Within HISS, an Al vacancy close to the SiO₂/Al₀.₂₅Ga₀.₇₅N interface for the two polar orientations of Al₀.₂₅Ga₀.₇₅N (1.4 Å into Al₀.₂₅Ga₀.₇₅N from interface 2, N-face Al₀.₂₅Ga₀.₇₅N (000-1) / SiO₂, 4-fold N coordination) (remark: one site in one model; a metastable level in HSE06; the defect moves or rebonds away from this site; includes a wider rearrangement of the stack; the same calculation in HSE06 missed its lab check) is found to have a (+1/-1) charge transition level above the VBM of Al₀.₂₅Ga₀.₇₅N of 2.15 eV.